{"formula": "MnI2·2H2O", "sg": "C2/m", "xc": "r²SCAN+U+rVV10", "magnetization M [μ_B/atom]": 0.00}
{"formula": "NaCu2SnF8", "sg": "Cmmm", "xc": "r²SCAN+U", "magnetization M [μ_B/atom]": 0.08}
{"formula": "V4RuRh4", "sg": "I4/mmm", "xc": "r2SCAN meta-GGA", "magnetization M [μ_B/atom]": 0.00}
{"formula": "KV10S16", "sg": "P2/c", "xc": "r2SCAN meta-GGA", "magnetization M [μ_B/atom]": 0.00}
{"formula": "LiFeSi2O6", "sg": "C2/c", "xc": "r²SCAN+U", "magnetization M [μ_B/atom]": 0.00}
{"formula": "PbMnNpO5", "sg": "P-1", "xc": "r²SCAN+U", "magnetization M [μ_B/atom]": 0.75}
{"formula": "MnWO4", "sg": "P21/c", "xc": "r²SCAN+U", "magnetization M [μ_B/atom]": 0.00}
{"formula": "ScVSi", "sg": "P4/nmm", "xc": "r2SCAN meta-GGA", "magnetization M [μ_B/atom]": 0.20}